Computed values

Formula  Space group  System  Theory  Remark  Result
AuBi2As  -  (11-20)-oriented film, film thickness ~10 Å, plane indexed on the ordered lattice, Cu replacing the outermost Au atoms  DFT (LDA)  -  calculated energy band gap 0.00 eV
monoclinic Sc4BiAsSe2  P2/m, no. 10  neutral vacancy on the selenium sublattice (site 2 of 2), cell size N_atoms = 32  DFT (r2SCAN)  -  mean outward NN displacement Δr around the defect -0.021 Å; largest displacement of a host atom 0.044 Å
Ga3AlP3As  Pmm2  (010) surface, 9.7 Å film  DFT (LDA)  -  VBM depth below vacuum 5.46 eV
LaPdSi  P63/mmc  (11-20) surface, 4.2 Å film  HSE12s  -  WF 3.62 eV
Ag2Ta2Se5S  Cm  -  MS-PBEl  doubtful: it includes the strain energy of another functional's geometry  E_mix (ref. AgTaS3 and AgTaSe3, both Cmcm) 4.923 meV/atom
Cd3TeSe2  C2  -  hybrid DFT (HSE06)  doubtful  calculated energy band gap 0.91 eV
trigonal Fe2Si  P-3m1, no. 164  ruthenium-for-iron substitution (next to 8 Fe), 1-in-24 replacement  hybrid DFT (HSE06)  -  DOS within ~0.4 eV of EF 0.393 states/eV per atom; spin polarisation of the electronic states near the Fermi level -27.84 %; total magnetic moment per cell 53.77 μB; largest local spin magnetic moment μ_spin 3.020 μB
monoclinic InSb5Se4Te5  Cm, no. 8  -  HSE06+D3  -  cell volume per atom 30.1 A^3/atom
Ba3SrMg8  R3m  neutral Mg interstitial, 48-atom cell  DFT (PBEsol)  -  largest displacement of a host atom 0.681 Å
(11-20)-oriented trigonal MgCd2ZnSe4 surface  P3m1, no. 156  film thickness 6.3 Å  HISS  -  calculated energy band gap 3.32 eV
rammelsbergite (NiAs2)  -  (100) face, film thickness 9.5 Å  DFT (PBEsol)  -  surface energy per unit area 1.46 J/m^2
orthorhombic Sr2CaIr  Pnma, no. 62  -  DFT (PBEsol)  -  DOS within ~0.4 eV of EF 0.541 states/eV per atom; arithmetic mean of the Voigt and Reuss shear moduli 17.75 GPa; isotropic Young's modulus in the Voigt–Reuss–Hill (VRH) scheme 44.68 GPa; Hill-averaged Poisson ratio 0.259; speed of sound (longitudinal, polycrystalline) 3.211 km/s; transverse sound velocity vt of the polycrystalline aggregate 1.832 km/s